formula; space group; functional; volume per atom [A^3/atom]
Lu8Y7MoO24; P-3m1, #164; r²SCAN0; 14.3